First-principles data

Q: What does rVV10 give for monoclinic Ni₂CoRu₂ [C2/m] (remark: doubtful: it includes the strain energy of another functional's geometry)?
A: The ΔH_mix relative to Ru₂Co₃ (R3̄m) and Ru₂Ni₃ (R3̄m) is 4.098 meV atom⁻¹.